Crystal & Space group & System & experiment & Theory & Remark & Result \\
\hline
trigonal CaMn$_2$I$_6$ & P-31m, no. 162 & Te$_\text{I}$, substitution level 1/18 & - & hybrid DFT (HSE06) & - & theoretical widest gap near the Fermi level 2.122 eV; net spin moment of the cell 29 μB; largest spin moment on one atom 4.555 μB \\
cubic perovskite SrSiO$_3$ & - & Cd$_\text{Si}$, substitution level 1/8 & - & r2SCANh & - & theoretical widest gap near the Fermi level 2.256 eV; theoretical gap between filled and empty levels 1.621 eV; net spin moment of the cell 2 μB; largest spin moment on one atom 0.465 μB \\
CsRb3Cu2As2 & Pm & Sn substituting for As (9-fold site), 12.5% Sn & - & DD-r2SCANH & - & theoretical widest gap near the Fermi level 1.173 eV; theoretical gap between filled and empty levels 1.173 eV; net spin moment of the cell 1 μB; largest spin moment on one atom 0.168 μB \\
monoclinic In$_3$Ga$_2$AlAs$_6$ & C2, no. 5 & Cd$_\text{In}$ (site 1 of 2), Cd doping level: 16.7% & - & hybrid DFT (HSE06) & - & theoretical widest gap near the Fermi level 0.801 eV; theoretical gap between filled and empty levels 0.000 eV \\
In5Ga2As7 & I-4m2 & - & - & hybrid DFT (HSE06) & - & theoretical widest gap near the Fermi level 0.509 eV; theoretical gap between filled and empty levels 0.509 eV \\
1T-PtS$_2$ & - & Nb$_\text{Pt}$, substitution level 1/9 & undoped PtS2 (P-3m1): band gap 0.95 eV & hybrid DFT (HSE06) & doubtful & theoretical widest gap near the Fermi level 0.650 eV \\
CaGeTe2 & Pm & - & - & EV93 & - & theoretical widest gap near the Fermi level 1.066 eV; theoretical gap between filled and empty levels 1.066 eV \\
orthorhombic SnSi$_7$Ge$_8$ & Amm2, no. 38 & - & - & DFT (r2SCAN) & - & theoretical widest gap near the Fermi level 0.668 eV; theoretical gap between filled and empty levels 0.668 eV \\
tetragonal CaCu$_2$O$_4$ & I4$_1$/a, no. 88 & Mg$_\text{Ca}$, substitution level 1/4 & - & HSEsol & - & theoretical widest gap near the Fermi level 2.072 eV; theoretical gap between filled and empty levels 2.072 eV \\
ZnTe & F-43m & Cl substituting for Te, 6.25% Cl & undoped ZnTe (F-43m): band gap 2.3 eV (bulk) & hybrid DFT (HSE06) & - & theoretical widest gap near the Fermi level 1.878 eV; theoretical gap between filled and empty levels 0.000 eV \\
In3GaP2Sb2 & P1 & - & - & HSE12+SOC & - & theoretical widest gap near the Fermi level 0.464 eV; theoretical gap between filled and empty levels 0.464 eV \\
CsNa2H2F & Immm & neutral H vacancy, 30-atom cell & - & hybrid DFT (HSE06) & - & theoretical widest gap near the Fermi level 2.211 eV; theoretical gap between filled and empty levels 1.114 eV; net spin moment of the cell 1 μB; largest spin moment on one atom 0.019 μB \\
M-type LuTaO4 & C2/c & Au substituting for Ta, 1 in 4 & - & r2SCAN+rVV10 & doubtful & theoretical widest gap near the Fermi level 1.880 eV \\
orthorhombic Sc$_3$AlO$_6$ & Cmc2$_1$, no. 36 & S$_\text{O}$ (site 2 of 4), S doping level: 8.33% & - & hybrid DFT (HSE06) & - & theoretical widest gap near the Fermi level 5.221 eV; theoretical gap between filled and empty levels 5.221 eV \\
monoclinic MgCd$_4$Zn$_3$S$_8$ & Pm, no. 6 & In$_\text{Cd}$ (site 3 of 4), substitution level 1/8 & - & hybrid DFT (HSE06) & - & theoretical widest gap near the Fermi level 1.956 eV; theoretical gap between filled and empty levels 0.000 eV \\
orthorhombic CaScCuSe$_3$ & Cmcm, no. 63 & - & - & HSE03 & - & theoretical widest gap near the Fermi level 1.375 eV; theoretical gap between filled and empty levels 1.375 eV \\
Pt3NiO8 & - & neutral Pt vacancy in a sheet, 36-atom cell & - & DFT (PBEsol) & doubtful & theoretical widest gap near the Fermi level 0.205 eV \\
SiN2 & Pa-3 & Cd substituting for Si, 6.25% Cd & - & r2SCAN0 & - & theoretical widest gap near the Fermi level 4.946 eV; net spin moment of the cell 2 μB; largest spin moment on one atom 0.271 μB \\
GeCu2O4 & Fddd & W substituting for Ge, 1 in 4 & - & revPBE0 & - & theoretical widest gap near the Fermi level 2.565 eV; theoretical gap between filled and empty levels 0.726 eV; net spin moment of the cell 0.000 μB; largest spin moment on one atom 0.718 μB \\
monoclinic Mg$_2$HgZnTe$_4$ & Pm, no. 6 & - & - & DFT (PBEsol) & - & theoretical widest gap near the Fermi level 0.622 eV; theoretical gap between filled and empty levels 0.622 eV \\
rhombohedral Bi$_2$Se$_3$ & R-3c, no. 167 & Bi$_\text{Se}^{×}$, simulation box of 30 atoms & undoped Bi2Se3 (rhombohedral, R-3m): band gap 0.3 eV (single crystal) & DFT (LDA) & - & theoretical widest gap near the Fermi level 0.289 eV; theoretical gap between filled and empty levels 0.000 eV \\
orthorhombic SnSiGe$_2$ & Pmm2, no. 25 & - & - & hybrid DFT (HSE06) & - & theoretical widest gap near the Fermi level 0.333 eV; theoretical gap between filled and empty levels 0.333 eV \\
monoclinic K$_2$PbZrTe$_4$ & P2/m, no. 10 & - & - & MS-PBEl & - & theoretical widest gap near the Fermi level 0.404 eV; theoretical gap between filled and empty levels 0.404 eV \\
double perovskite Rb$_2$NaInF$_6$ & - & Mn$_\text{Na}$, substitution level 1/4 & - & hybrid DFT (HSE06) & doubtful: the moment doesn't fit the electron count, so bands are partly filled on this k-mesh & theoretical widest gap near the Fermi level 4.584 eV; theoretical gap between filled and empty levels 0.000 eV; net spin moment of the cell 5 μB; largest spin moment on one atom 4.517 μB \\